LAK on r²SCAN geometries run on a-InZnO (In:Zn = 5:1), In atom (bonded to 5 O; 3.52 Å from the defect) at an O vacancy (charge +2; the missing O was bonded to 3 In; nearest metals In at 2.3 Å, In at 2.4 Å, In at 2.4 Å, In at 3.2 Å and In at 3.5 Å) (remark: such values missed their lab check, which had only other elements; a learned potential made the glass; the sign means little, as η is near 1) finished: quadrupole coupling C_Q of ¹¹⁵In = -281 MHz
HSE06 on r²SCAN geometries run on amorphous mixed oxide of indium, gallium and zinc in the atomic proportions 10:1:1, In atom (bonded to 5 O; to 6 O without the defect; 2.25 Å from the defect) at an O vacancy with one H 2.5 Å away (charge -1; as H on metal; the missing O was bonded to 2 In and 1 Ga; the metals nearest to the vacant site are In at 1.4 Å, Ga at 1.6 Å, In at 2.2 Å, In at 3.2 Å and In at 3.5 Å) (remark: such values missed their lab check, which had only other elements; a learned potential made the glass; metals trap two of the electrons, and in HSE06 such forms are almost never as stable as charge +1) finished: quadrupole coupling C_Q of ¹¹⁵In = 204 MHz